DFT results

ordered ScTe0.5S0.5 [P63/mmc] (-2.4% (0001) biaxial strain) was studied in DFT-r2SCAN, where its density of states within about 0.2 eV of the Fermi level equals 0.311 states/eV per atom, its energy relative to the unstrained cell equals 11.31 meV/atom and its mean in-plane stress, positive in tension equals -3.690 GPa.
Ti4RhIn [P4/mmm] was studied in DFT-r2SCAN, where its density equals 6.705 g/cm³, its mean distance to the nearest neighbour equals 2.772 Å, its lattice constant a equals 3.066 Å, its lattice constant c equals 10.78 Å and its mean distance from the Ti site to its first shell of neighbours equals 2.909 Å.
Sr2CaAu [Amm2] was studied in HSEsol, where its theoretical band gap equals 0.00 eV.
Within MVS, Mg2Cd2ZnTe5 [I-4m2] is found to have an electron effective mass of 0.21 m_e.
Within DFT (LDA), V2WGe2Si4 [C222] is found to have a volume of 13.2 Å³/atom.
Within B3LYP, Mg3BeSTe3 [R3m] is found to have a theoretical smallest direct gap of 3.142 eV, a shear modulus (Hill average) of 21.02 GPa, a Young's modulus (Hill average) of 54.27 GPa, an elastic constant C11 of 75.86 GPa, an elastic constant C12 of 32.05 GPa and an elastic constant C13 of 23.53 GPa.
K4H3Br [Pmmm] was studied in DFT (LDA), where its electron effective mass equals 0.49 m_e.
NaLiSn2Br6 [R3] (on the lattice of NaLiSn2Cl6) was studied in HISS+SOC, where its lowest optical phonon at the zone centre (negative if imaginary) equals 41.30 cm⁻¹.
Within GFN1-xTB (tight binding), InAlPAs [R3m] (at 1 GPa) is found to have a volume of 23.3 Å³/atom.
EuOH [R-3m] (-1.5% (0001) biaxial strain) was studied in r2SCANh, where its volume equals 13.2 Å³/atom.
ZrNb2Al2 [P4/mbm] was studied in vdW-DF2, where its formation energy equals -0.35 eV/atom.
Mg2AgGaSe4 [I-42m] (under +1.12% shear between [100] and [001]) was studied in DFT-r2SCAN (remark: without LO-TO splitting), where its highest zone-center phonon equals 282 cm-1.